Simulation summary

Calculations on FePt₆Hg (P4/mmm) with DFT (LDA) yield an electronic DOS in a window of about ±0.2 eV centered on the Fermi energy of 0.846 states/eV per atom, a spin polarization around the Fermi energy of -6.00 % and a largest atomic spin magnetic moment of 3.181 Bohr magnetons.
With CHGNet 0.3.0 (machine-learned potential), we obtain for stannite Cu₂CdSnTe₄ (+3% uniaxial strain along [110], other dimensions held) an energy relative to the unstrained structure of 4.570 meV/atom and a uniaxial stress (tension positive) of 1.587 GPa.
With DFT-PBEsol, we obtain for HgCd3S3Te (P3m1) (on the lattice of HgMg3S3Te) a calculated E_gap of 0.00 eV.
Calculations on Fr₃RbAu₄ (Pmmm) with r2SCAN+SOC yield an enthalpy of formation of -0.25 eV atom⁻¹.
Calculations on ordered Al₀.₅Ga₁.₅O₃ (R3) (+3% biaxial strain in the (0001) plane) with GLLB-SC yield a direction-averaged hole mass mh (harmonic mean) of 1.770 m₀.
Calculations on Ag2Zn2AlGaS6 (P1) with hybrid DFT (HSE06) yield an enthalpy of formation of -0.82 eV atom⁻¹.
Calculations on MnCuGa2 (P4/mmm) with MS-B86bl yield an electronic DOS in a window of about ±0.2 eV centered on the Fermi energy of 0.349 states/eV per atom, a Fermi velocity averaged over the Fermi surface of 5.682 10⁵ m/s, a spin polarization around the Fermi energy of 22.52 % and a largest atomic spin magnetic moment of 2.637 Bohr magnetons.
With MACE-MPA-0 (machine-learned potential), we obtain for ScICl (P1̄) (remark: doubtful: it includes the strain energy of another functional's geometry) an enthalpy of formation of -1.64 eV atom⁻¹.